First-principles data

## Rb3Eu2H7 [I4/mmm, #139]
PBE results
density: 3.47 g/cm³
energy above competing phases: 79 meV/atom
cohesive energy: 2.13 eV/atom
states at Fermi level: 0.27 per eV per atom

## Rb3Au3Sb2 [R-3m, #166]
PBE results
density: 6.45 g/cm³
energy above competing phases: -77 meV/atom
cohesive energy: 2.57 eV/atom

## HfTaCo2 [Fm-3m, #225]
r²SCAN results
bulk modulus: 184 GPa

## beta-K2Hg3Ge2S8
PBE results
density: 4.27 g/cm³
energy above competing phases: -16 meV/atom
cohesive energy: 2.83 eV/atom
measured: K2Hg3Ge2S8 (orthorhombic, Aea2): density = 4.674 g/cm³ (calculated from X-ray cell)